Computed values

## HfP2Y [R-3m]
GGA-PBEsol results
Debye temperature from elastic wave velocities: 404.4 K

## Cl2CuK [R-3m], (0001) plane strained biaxially by -1%
r²SCAN results
remark: without LO-TO splitting
highest Γ-point phonon frequency: 410 cm⁻¹

## Cd2HgS3 [Cmc21]
r²SCAN results
remark: without LO-TO splitting
highest Γ-point phonon frequency: 293 cm⁻¹

## Li2Cd2PSb [R3m]
GGA-PBEsol results
compression modulus: 50 GPa

## CoBr3 [C2/m]
r2SCAN+rVV10 results
lowest zone-center optical phonon frequency (negative if imaginary): 83.37 cm⁻¹

## BiF4S4Sb3 [Pm]
HSE06+D3(BJ) results
ΔHf: -1.25 eV/atom

## As4Ga7Sb3 [R3m], under 2 GPa
r²SCAN results
cell length a: 4.112 Å
lattice parameter c: 70.55 Å
crystallographic density Dx: 5.561 g/cm3
average nearest-neighbor distance ⟨dNN⟩: 2.473 Å
smallest first-neighbour distance of arsenic: 2.429 Å
largest As–ligand distance in the first coordination shell: 2.492 Å

## AlAsO4 [F-43m]
OFR2 results
remark: doubtful
orientationally averaged effective hole mass (harmonic average): 1.802 mₑ